DFT results

Q: What does rev-vdW-DF2 give for the reaction HCOOH* + F* → HCOO* + HF* on the Rh(111) surface?
A: The length of the breaking O-H bond in the transition state is 1.28 Å, the H-F separation at the saddle point for the nascent bond is 1.09 Å, the ν‡ (magnitude of the imaginary frequency, fixed slab) is 108 cm^-1 and the Bader charge on the adsorbate in the transition state (net) is -0.63 e.

Task: estimate the rev-vdW-DF2 result for the reaction CH3CH2OH* + O* → CH3CH2O* + OH* on W(110).
Answer: length of the breaking O-H bond in the transition state 1.22 Å, H-O separation at the saddle point for the nascent bond 1.20 Å, ν‡ (magnitude of the imaginary frequency, fixed slab) 791 cm^-1, Bader charge on the adsorbate in the transition state (net) -1.19 e and zero-point energy correction to the forward activation energy -0.11 eV

Q: What does rev-vdW-DF2 give for the reaction OH* → H* + O* on Co/Si-terminated CoSi(100) precovered with 15.4 Si per nm² (1.17 nm² cell) (remark: the barrier may be too high, as the path starts above the reactants' lowest state; the surface itself rearranges)?
A: The length of the breaking O-H bond in the transition state is 1.23 Å, the ν‡ (magnitude of the imaginary frequency, fixed slab) is 1279 cm^-1, the Bader charge on the adsorbate in the transition state (net) is -1.25 e and the zero-point energy correction to the forward activation energy is -0.15 eV.

Q: What does rev-vdW-DF2 give for the reaction OH* → H* + O* on Ir(111)?
A: The length of the breaking O-H bond in the transition state is 1.43 Å, the ν‡ (magnitude of the imaginary frequency, fixed slab) is 1202 cm^-1, the Bader charge on the adsorbate in the transition state (net) is -0.54 e and the zero-point energy correction to the forward activation energy is -0.17 eV.

Task: estimate the rev-vdW-DF2 result for the hydrogen transfer step MeC(NiPr)2* + CH$_3$OH* → MeC(NiPr)(NHiPr)* + CH$_3$O* on Co(0001) (HiPr-amd: N,N'-diisopropylacetamidine, iPr-amd: N,N'-diisopropylacetamidinate).
Answer: length of the breaking O-H bond in the transition state 1.18 Å, N-H separation at the saddle point for the nascent bond 1.31 Å, ν‡ (magnitude of the imaginary frequency, fixed slab) 689 cm^-1, Bader charge on the adsorbate in the transition state (net) -0.69 e and zero-point energy correction to the forward activation energy -0.14 eV

Task: estimate the rev-vdW-DF2 result for the reaction Hacac* → acac* + H* on Si-terminated MnP-type RhSi(011) (axes b < a < c) (Hacac: acetylacetone (enol), acac: acetylacetonate) (remark: the barrier may be too low, as DFT didn't follow the whole path).
Answer: length of the breaking O-H bond in the transition state 1.37 Å, ν‡ (magnitude of the imaginary frequency, fixed slab) 566 cm^-1, Bader charge on the adsorbate in the transition state (net) -1.16 e and zero-point energy correction to the forward activation energy -0.17 eV

Q: What does rev-vdW-DF2 give for the bond scission of adsorbed CH$_2$C(CH)OH that gives CH$_2$C(CH)O* and H* on ruthenium (10$\bar{1}$1)?
A: The length of the breaking O-H bond in the transition state is 1.36 Å, the ν‡ (magnitude of the imaginary frequency, fixed slab) is 1238 cm^-1, the Bader charge on the adsorbate in the transition state (net) is -0.65 e and the zero-point energy correction to the forward activation energy is -0.16 eV.

Task: estimate the rev-vdW-DF2 result for CHOH* → HCO* + H* on the Si-terminated Mo$_3$Si(110) surface.
Answer: length of the breaking O-H bond in the transition state 1.38 Å, ν‡ (magnitude of the imaginary frequency, fixed slab) 1230 cm^-1, Bader charge on the adsorbate in the transition state (net) -1.34 e and zero-point energy correction to the forward activation energy -0.20 eV

Q: What does rev-vdW-DF2 give for the reaction H$_2$O* + I* → HI* + OH* on the Mo(111) surface?
A: The length of the breaking O-H bond in the transition state is 2.47 Å, the H-I separation at the saddle point for the nascent bond is 1.67 Å, the ν‡ (magnitude of the imaginary frequency, fixed slab) is 97 cm^-1, the Bader charge on the adsorbate in the transition state (net) is -0.64 e and the zero-point energy correction to the forward activation energy is -0.14 eV.

Q: What does rev-vdW-DF2 give for COH* → CO* + H* on the Si-terminated CoSi$_2$(111) surface?
A: The length of the breaking O-H bond in the transition state is 1.27 Å, the ν‡ (magnitude of the imaginary frequency, fixed slab) is 1475 cm^-1, the Bader charge on the adsorbate in the transition state (net) is -0.79 e and the zero-point energy correction to the forward activation energy is -0.18 eV.

Task: estimate the rev-vdW-DF2 result for hydrogen loss from adsorbed H$_2$O (H$_2$O* → OH* + H*) on the Si/Ti-terminated C54-TiSi$_2$(131) slab with bulk axes a < b < c.
Answer: length of the breaking O-H bond in the transition state 1.34 Å, ν‡ (magnitude of the imaginary frequency, fixed slab) 1245 cm^-1, Bader charge on the adsorbate in the transition state (net) -0.44 e and zero-point energy correction to the forward activation energy -0.19 eV

Task: estimate the rev-vdW-DF2 result for the reaction Mo(OH)* → MoO* + H* on Si-terminated hexagonal MoSi2(10-11).
Answer: length of the breaking O-H bond in the transition state 1.37 Å, ν‡ (magnitude of the imaginary frequency, fixed slab) 1353 cm^-1, Bader charge on the adsorbate in the transition state (net) -0.11 e and zero-point energy correction to the forward activation energy -0.15 eV

Task: estimate the rev-vdW-DF2 result for the reaction COH* → CO* + H* on Si-terminated IrSi(011) (axes b < a < c).
Answer: length of the breaking O-H bond in the transition state 1.24 Å, ν‡ (magnitude of the imaginary frequency, fixed slab) 1231 cm^-1, Bader charge on the adsorbate in the transition state (net) -0.62 e and zero-point energy correction to the forward activation energy -0.18 eV

Task: estimate the rev-vdW-DF2 result for *WO(OH)Cl$_2$ → *WO$_2$Cl$_2$ + *H on t-WSi$_2$(112) (tetragonal phase, Si-terminated).
Answer: length of the breaking O-H bond in the transition state 1.33 Å, ν‡ (magnitude of the imaginary frequency, fixed slab) 1376 cm^-1, Bader charge on the adsorbate in the transition state (net) -1.81 e and zero-point energy correction to the forward activation energy -0.18 eV

Task: estimate the rev-vdW-DF2 result for OH* + * → H* + O* on Al/Co-terminated CoAl(110), with * a surface site.
Answer: length of the breaking O-H bond in the transition state 1.38 Å, ν‡ (magnitude of the imaginary frequency, fixed slab) 1245 cm^-1, Bader charge on the adsorbate in the transition state (net) -1.19 e and zero-point energy correction to the forward activation energy -0.16 eV